Formula, Space group, Method, Result
CaIrSi₂, Cmcm, r²SCAN, nearest-neighbour bond length d(Ir–Si) 2.37 Å; nearest-neighbour bond length d(Ca–Si) 3.12 Å
Ca₃Ag, Pnma, r²SCAN, mean atomic volume 34 A^3/atom